First-principles data

formula, symmetry, functional, remark, result
Ca2 O4 Pt1, Pbam, r²SCAN+rVV10, doubtful, direction-averaged hole mass mh (harmonic mean) 2.073 m₀
ordered GaSe0.75S1.25, P1, DFT-PBEsol, -, direction-averaged hole mass mh (harmonic mean) 1.760 m₀; GH 17.36 GPa; VRH Young's modulus 42.24 GPa; highest Gamma-point phonon wavenumber of the calculated cell 380.9 1/cm; ΔH_mix relative to GaSe2 (P1) and GaS2 (P1) 1.335 meV atom⁻¹; Poisson's ratio (Voigt–Reuss–Hill average) 0.216
In1 La1 Se2, Pmn21, TASK, -, direction-averaged hole mass mh (harmonic mean) 0.350 m₀
Bi1 Br2 Sb1 Te2, Pm, optB88-vdW, -, direction-averaged hole mass mh (harmonic mean) 0.965 m₀; GH 13.25 GPa; VRH Young's modulus 33.58 GPa; Poisson's ratio (Voigt–Reuss–Hill average) 0.267
Ca2Nb2O7, C2/m, DFT (LDA), doubtful, direction-averaged hole mass mh (harmonic mean) 1.727 m₀
O3 Rb1 Ta1, R-3, DFT-r2SCAN, -, direction-averaged hole mass mh (harmonic mean) 1.751 m₀
SrPb2O2I2, C2/m, DFT (LDA), -, direction-averaged hole mass mh (harmonic mean) 1.922 m₀
Be1 Cd2 S1 Te2, Cm, DFT-PBEsol, -, direction-averaged hole mass mh (harmonic mean) 0.248 m₀; GH 21.30 GPa; VRH Young's modulus 56.32 GPa; Poisson's ratio (Voigt–Reuss–Hill average) 0.322; longitudinal sound velocity vl (polycrystalline) 3.859 km/s
Li2 Mg1 Se4 Si1, Pmn21, DFT-PBEsol, doubtful, direction-averaged hole mass mh (harmonic mean) 1.204 m₀
F6 Ga2 Pd1, Fm-3m, mBJ, -, direction-averaged hole mass mh (harmonic mean) 2.312 m₀
Bi1 K1 S1 Se1, Cm, DFT (LDA), doubtful, direction-averaged hole mass mh (harmonic mean) 0.380 m₀
P2 Sr1 Zn2, I4/mmm, TM, doubtful: the gap is so narrow that the bands may be inverted, direction-averaged hole mass mh (harmonic mean) 0.304 m₀